First-principles data

## 4H-SiC, phosphorus–magnesium defect pair (P_Si–Mg_Si), 4H polytype, charge 0, spin 1/2, on the quasi-cubic site of Si and the quasi-cubic site of Si, about C1 symmetry, nucleus: Si with 4 C at 1.87 to 1.89 Å, 1.87 Å from the atom with the most spin
DD-PBE0 on HSE06 geometries results
∫(ρ↑ − ρ↓) dV over the atom's Voronoi cell: 0.007 electrons

## HfO2 [Pca21, #29], hydrogen–nitrogen defect pair (H_i–N_O), charge -1, spin 1/2, on the O site with 3 Hf at a mean 2.10 Å, about C1 symmetry, nucleus: O with 1 H at 2.00 Å and 4 Hf at 2.12 to 2.24 Å, 2.21 Å from the atom with the most spin
r2SCAN on HSE06 geometries results
remark: this charge is never the stable one; the electron may be partly the host's own
∫(ρ↑ − ρ↓) dV over the atom's Voronoi cell: 0.082 electrons